Formula; Space group; experiment; Functional; Remark; ΔH_f [eV per atom]
CuEu4Ga8Zn7; I-42m, tetragonal; -; r²SCAN; not the ground state; -0.5
NiSiZr; P4/nmm, tetragonal; -; LDA; doubtful: it includes the strain energy of another functional's geometry; -0.9
Ti3WRu4; R-3m; -; HSE; doubtful: it includes the strain energy of another functional's geometry; -0.7
NbNiSn; F-43m, cubic; -; MACE-MPA-0 (machine-learned potential); -; -0.3
K2NaLiPbO4; Cm; -; r²SCAN; -; -1.5
Ag2Cu5; I4/mmm; -; GGA-PBEsol; -; 0.1
Nb3Ni4Pt4Ta; Pmm2, orthorhombic; -; GGA-PBEsol; -; -0.5
spinel zinc gallate; Fd-3m, cubic; -; BLYP; doubtful: it includes the strain energy of another functional's geometry; -1.9
Co5Ir3Ru4; C2, monoclinic; -; GGA-PBEsol; -; 0.1
Pb3SnTi12; Imm2, orthorhombic; -; GGA-PBEsol; -; -0.2
HgSe2Sn; R3m, rhombohedral; -; rVV10; -; -0.2
Ge4Ni3Pd4Ti; P-42m, tetragonal; -; GGA-PBEsol; -; -0.4
HfO6SnSr2; I4/m, tetragonal; -; r²SCAN; -; -3.1
BaCa2O12Sr3Tc2; P-4, tetragonal; -; HSE; doubtful: it includes the strain energy of another functional's geometry; -2.3
CaMgO4; P21/c; -; SevenNet-l3i5 (machine-learned potential); -; -1.8
Sr2CuF8; C2/m; -; GGA-PBEsol; -; -2.6
antifluorite magnesium germanide; -; formation enthalpy = -115.2 kJ/mol, or -0.398 eV/atom (cubic, 298 K); GGA-PBEsol; -; -0.3
Ca2Mg4Zn; R-3m, rhombohedral; -; PBEsol+D3(BJ); doubtful: it includes the strain energy of another functional's geometry; 0.0
RuSe4W2; P-1, triclinic; -; r²SCAN; -; -0.5
MoN4V3; P-6m2, hexagonal; -; PET-OMAD-S (machine-learned potential); -; -1.2
S3Te5W4; Cm, monoclinic; -; LDA; doubtful: it includes the strain energy of another functional's geometry; -0.4
N4TiZr3; I4/mmm, tetragonal; -; GGA-PBEsol; -; -1.9
AsCuGa2Se2; Cmc2_1, orthorhombic; -; r2SCAN+SOC; doubtful: it includes the strain energy of another functional's geometry; -0.4
cubic calcium hexafluorozirconate; -; -; r²SCAN; -; -4.1